Computed values

the gas-phase protolysis Ni(acac)2 + HCl → Ni(acac)Cl + Hacac, Hacac: acetylacetone (enol), acac: acetylacetonate by PW6B95-D3(BJ)//ωB97X-D3(BJ) (ωB97X-V for some structures) (remark: the same calculation in ωB97M-V missed its lab check on activation energies; the saddle lies below the separated products; a ground state's spin is unsure) => activation enthalpy at 298 K (from separated reactants, triplet path) -12.0 kJ/mol
gas-phase abstraction Ti(N(CH3)2)4 + CH3 → Ti(CH3NCH2)(N(CH3)2)3 + CH4 by PBE0-D3(BJ)//ωB97X-D3(BJ) (remark: the same calculation in ωB97M-V missed its lab check on activation energies) => activation enthalpy at 298 K (from separated reactants, doublet path) 14.7 kJ/mol
the gas-phase reaction ZrEt4 + NH3 → ZrEt3(NH2) + C2H6 by PBE0-D3(BJ) (remark: not checked against measurements; the barrier from the reactants' complex may be much higher) => activation enthalpy at 298 K (one step, from separated reactants) 10.1 kJ/mol, activation entropy at 298 K and 1 bar (one step, from separated reactants) -185 J/(mol K)
gas-phase reaction Ga(tBu)3 + H2O → Ga(tBu)2(OH) + isobutane by PBE0-D3(BJ) (remark: not checked against measurements; the barrier from the reactants' complex may be much higher) => activation enthalpy at 298 K (one step, from separated reactants) 33.3 kJ/mol, activation entropy at 298 K and 1 bar (one step, from separated reactants) -155 J/(mol K)
homogeneous gas reaction MoO2Br2 + H2O → MoO(OH)2Br2 (addition route) by PBE0-D3(BJ)//ωB97X-D3(BJ) (remark: not checked against measurements) => activation enthalpy at 298 K (from separated reactants, singlet path) 67.3 kJ/mol
gas-phase reaction La(iPr)3 → LaH(iPr)2 + propene by ωB97M(2)//PBE0-D3(BJ) (remark: not checked against measurements; the saddle lies below the separated products) => activation enthalpy at 298 K (one step) 65.0 kJ/mol
the gas-phase reaction VOCl3 + NH3 → VOCl2(NH2) + HCl by ωB97M(2)//PBE0-D3(BJ) (remark: not checked against measurements; the barrier from the reactants' complex may be much higher) => activation enthalpy at 298 K (one step, from separated reactants) 83.3 kJ/mol
gas-phase insertion pathway from SiHCl3 + SiF2 to SiHCl2SiClF2 by ωB97M-V//ωB97X-D3(BJ) (remark: this method missed its lab check on activation energies) => activation enthalpy at 298 K (from separated reactants, singlet path) 70.6 kJ/mol
gas-phase ligand-exchange reaction Al(C2H5)3 + SiH2Cl2 → Al(C2H5)2Cl + SiH2ClCH2CH3 by PBE0-D3(BJ)//ωB97X-D3(BJ) (remark: not checked against measurements) => activation enthalpy at 298 K (from separated reactants, singlet path) 32.3 kJ/mol
gas-phase reaction Al(CH3)3 + Si(NH2)(OSiH3)3 → Al(CH3)2(NH2) + Si(CH3)(OSiH3)3, second reactant: a molecular model of an amino group on oxide; surface modeled: silicon oxynitride by ωB97M-V//ωB97X-D3(BJ) (remark: not checked against measurements) => activation enthalpy at 298 K (from separated reactants, singlet path) 19.0 kJ/mol
gas-phase reaction Ge(OEt)2 → GeH(OEt) + MeCHO by r2SCAN-D4//ωB97M-V (remark: not checked against measurements; the saddle lies below the separated products) => activation enthalpy at 298 K (one step) 129.5 kJ/mol
the gas-phase reaction Al(CH3CH(CH2)CH3)2Cp → AlH(CH3CH(CH2)CH3)Cp + CH3C(CH2)CH3 by CCSD(T)//PBE0-D3(BJ) (remark: the same calculation in ωB97M-V missed its lab check on main-group barriers) => activation enthalpy at 298 K (one step) 137.6 kJ/mol
gas-phase reaction VCl4 + H2O → VCl3(OH) + HCl by PBE0-D3(BJ) (remark: not checked against measurements; the barrier from the reactants' complex may be much higher) => activation enthalpy at 298 K (one step, from separated reactants) 33.4 kJ/mol, activation entropy at 298 K and 1 bar (one step, from separated reactants) -138 J/(mol K)
gas-phase reaction AlMe2(nPr) → AlHMe2 + propene by CCSD(T)//PBE0-D3(BJ) (remark: the same calculation in ωB97M-V missed its lab check) => activation enthalpy at 298 K (one step) 119.5 kJ/mol
the gas-phase reaction Mo(OEt)5 → MoH(OEt)4 + MeCHO by PBE0-D3(BJ) (remark: not checked against measurements) => activation enthalpy at 298 K (one step) 176.9 kJ/mol, activation entropy at 298 K and 1 bar (one step) -4 J/(mol K)
gas-phase reaction AlH2(MeCp) → AlH + MeCpH, MeCpH: 1-methylcyclopentadiene by r2SCAN+rVV10//PBE0-D3(BJ) (remark: the same calculation in ωB97M-V missed its lab check on main-group barriers; the saddle lies below the separated products; a bond opens before this saddle, over an unknown barrier) => activation enthalpy at 298 K (one step) 199.2 kJ/mol
gas-phase reaction AlF3 + H2S → AlF2(SH) + HF by ωB97M(2)//PBE0-D3(BJ) (remark: not checked against measurements; the saddle lies below the separated products; the barrier from the reactants' complex may be much higher) => activation enthalpy at 298 K (one step, from separated reactants) 5.1 kJ/mol
gas-phase addition Mo((CH3)3CN)2(N(CH3)2)2 + NH3 → Mo((CH3)3CNH)((CH3)3CN)(N(CH3)2)2(NH2) by r2SCAN-D4//ωB97X-D3(BJ) (remark: not checked against measurements) => activation enthalpy at 298 K (from separated reactants, singlet path) 89.2 kJ/mol
gas-phase reaction Cu(dmap)2 → Cu(CH3N(CH2)CH2CH(CH3)O) + Hdmap, Hdmap: 1-dimethylamino-2-propanol, dmap: 1-dimethylamino-2-propoxide by optB88-vdW//PBE0-D3(BJ) (remark: the same calculation in ωB97M-V missed its lab check on main-group barriers; the saddle lies below the separated products) => activation enthalpy at 298 K (one step) 167.6 kJ/mol
the gas-phase reaction Mo(NMe2)4 → MoH(NMe2)3 + MeN=CH2 by CCSD(T)//PBE0-D3(BJ) (remark: not checked against measurements; the saddle lies below the separated products; the products need a change of spin) => activation enthalpy at 298 K (one step) 107.0 kJ/mol
the gas-phase ligand exchange CrO2Cl2 + Si2H6 → CrH(O)2Cl + SiH3SiH2Cl by PBE0-D3(BJ)//ωB97X-D3(BJ) (remark: not checked against measurements) => activation enthalpy at 298 K (from separated reactants, singlet path) 90.6 kJ/mol
reaction of WF6 with SiH2Cl2 to form W(SiHCl2)F5 and HF in the gas phase by PBE0-D3(BJ)//ωB97X-D3(BJ) (remark: not checked against measurements) => activation enthalpy at 298 K (from separated reactants, singlet path) 199.8 kJ/mol
gas-phase reaction SiH2Br2 → SiHBr + HBr by r2SCAN-D4//ωB97M-V (remark: not checked against measurements; the saddle lies below the separated products) => activation enthalpy at 298 K (one step) 249.5 kJ/mol
gas-phase reaction InCl2(NEt2) → InHCl2 + EtN=CHMe by PBE0-D3(BJ) (remark: not checked against measurements) => activation enthalpy at 298 K (one step) 139.1 kJ/mol, activation entropy at 298 K and 1 bar (one step) -17 J/(mol K)
gas-phase reaction InCl2(NHiPr) → InCl2(NH2) + propene by r2SCAN-D4//PBE0-D3(BJ) (remark: not checked against measurements) => activation enthalpy at 298 K (one step) 231.9 kJ/mol
the gas-phase reaction Ge2H6 + NH3 → GeH3(NH2) + GeH4 by ωB97M(2)//PBE0-D3(BJ) (remark: not checked against measurements; the barrier from the reactants' complex may be much higher) => activation enthalpy at 298 K (one step, from separated reactants) 185.9 kJ/mol
gas-phase reaction Hf(OEt)4 → Hf(OH)(OEt)3 + C2H4 by PBE0-D3(BJ) (remark: not checked against measurements) => activation enthalpy at 298 K (one step) 271.2 kJ/mol, activation entropy at 298 K and 1 bar (one step) -2 J/(mol K)
gas-phase reaction GeH3(nPr) → GeH4 + propene by ωB97M(2)//ωB97M-V (remark: not checked against measurements) => activation enthalpy at 298 K (one step) 341.7 kJ/mol
gas-phase reaction SnH3(tBu) → SnH4 + Me2C=CH2 by ωB97M-V//PBE0-D3(BJ) (remark: not checked against measurements) => activation enthalpy at 298 K (one step) 341.5 kJ/mol, Gibbs energy of activation at 298 K and 1 bar (one step) 341 kJ/mol, Gibbs energy of activation at 500 K and 1 bar (one step) 340 kJ/mol, Gibbs energy of activation at 700 K and 1 bar (one step) 339 kJ/mol
gas-phase reaction Si2H6 → SiH2 + SiH4 by r2SCAN-D4//ωB97M-V (remark: the same calculation in ωB97M-V missed its lab check; the saddle lies below the separated products) => activation enthalpy at 298 K (one step) 170.3 kJ/mol
gas-phase reaction HfCl3(NHEt) → HfCl3(NH2) + C2H4 by CCSD(T)//PBE0-D3(BJ) (remark: not checked against measurements) => activation enthalpy at 298 K (one step) 309.6 kJ/mol
gas-phase reaction ZrCl4 + H2S → ZrCl3(SH) + HCl by r2SCAN-D4//PBE0-D3(BJ) (remark: not checked against measurements; the saddle lies below the separated products; the barrier from the reactants' complex may be much higher) => activation enthalpy at 298 K (one step, from separated reactants) 49.1 kJ/mol